DFT results

clean Ta(110), ordered monolayer of the phosphonic acid C4H11O3P (R-PO(OH)2 → RPO3H* + ½ H2, R = butyl), packing density 3.72 molecules/nm², 2 per supercell | rev-vdW-DF2 (remark: this kind of calculation missed its lab check; such changes were mostly too negative) | change in work function after coating (Δφ): -2.75 eV
the reaction Ni(dmap)2* + H* → Ni(dmap)* + Hdmap* on Ni/Si-terminated NiSi(111) precovered with 2.6 H per nm², 1.54 nm² cell, Hdmap: 1-dimethylamino-2-propanol, dmap: 1-dimethylamino-2-propoxide | RPBE//rev-vdW-DF2 (remark: the layer rearranges into a higher form than its reference, and a lower one may exist; the barrier may be far too high, as the path may not begin at the reactant's lowest pose; the barrier may be too low, as DFT didn't follow the whole path) | activation energy relative to the separately adsorbed reactants: 2.63 eV
AlN(10-10) with one NH2 on each surface Al atom and one H on each surface N atom, surface N atom (bonded to H and Al, and to Si of the adsorbate; accepting an H bond from N, donating an H bond to N; level with the adsorbate-free surface's top heavy atom) beside the adsorbed product of the step N-H* + SiH3(NiPr2) → N-SiH3* + HNiPr2, areal coverage of 1.08 per square nanometer | r2SCAN+rVV10 (remark: the product may have lower forms) | d_N-H: 1.02 Å | d_N-Al: 1.84 Å | bond length between surface N and adsorbate Si: 1.72 Å | H···A contact length of the accepted hydrogen bond (D = N): 2.33 Å | H···A contact length of the donated hydrogen bond (A = N): 2.21 Å
Ge–Si scission in SiGe by F⁻(aq) with NH4⁺(aq) (cluster model: GeH3-SiH3), with 3 additional explicit waters, etchant as a preformed complex at 1 M, direct adduct-free alternative to the lowest pathway located | PBE0-D3(BJ)/SMD//B3LYP-D4 (remark: this method missed its lab check; rough, as a constrained structure stands in for a saddle; ωB97M-V's barriers for Ge and SiGe are far above those from measured etch rates) | Gibbs free energy barrier at 25 °C (largest rise from the reactants or any preceding minimum): 169.2 kJ/mol
I transfer from Al(N(CH3)2)I* to the Al-terminated D023-ZrAl3(110) surface, forming Al(N(CH3)2)* + I* | RPBE//rev-vdW-DF2 (remark: this method puts whole depositions too far uphill) | surface reaction energy ΔE, each adsorbate in its own cell: 0.28 eV
AlSb (aluminum antimonide) [F-43m], zinc interstitial at the Al-core 30-degree Shockley partial, Burgers vector 1/6⟨112⟩, line along ⟨110⟩, glide plane (111), core structure: glide set, with its core atoms paired along the line, one defect per 17.5 Å of line | r2SCAN (remark: this method missed its lab check in Si) | dislocation binding energy of the defect with charge 0, positive if attractive: 0.43 eV | dislocation binding energy of the defect with charge +2, positive if attractive: 1.24 eV | dislocation binding energy of the defect with charge +1, positive if attractive: 0.66 eV
fifth transition state in the aqueous cleavage of the Si-N bond of Si(NH2)3-NH2 (a cluster model of silicon nitride) by H3PO4 with H3O⁺, 3 further explicit waters, etchant at 1 mol/L, its parts already together, associative path; at this point: Si-N breaks | B3LYP-D4/C-PCM | imag. freq. (abs. value): 146 1/cm
SiHI3 on the Mo/Si-terminated (110) surface of tetragonal MoSi2 | optB88-vdW//rev-vdW-DF2 (remark: the same calculation in rev-vdW-DF2 missed its lab check on binding energies; some starts fell apart, so it may be short-lived) | harmonic ΔG_ads at 200 °C, 10 Pa: -1.70 eV | harmonic ΔG_ads at 300 °C, 10 Pa: -1.42 eV | harmonic ΔG_ads at 400 °C, 10 Pa: -1.15 eV